Task: estimate the PBEsol result for InBN₂ [P4̄m2, No. 115].
Answer: me* 0.16 m0

Q: What does MACE-MPA-0 (machine-learned potential) give for Co₄RhZr [F4̄3m, No. 216]?
A: The polycrystalline shear modulus in the Voigt-Reuss-Hill approximation is 82.36 GPa, the polycrystalline Young's modulus (Hill) is 215.1 GPa, the elastic stiffness constant C11 is 295.6 GPa, the elastic stiffness constant C12 is 128.8 GPa, the elastic stiffness constant C44 is 81.69 GPa and the ν_VRH is 0.306.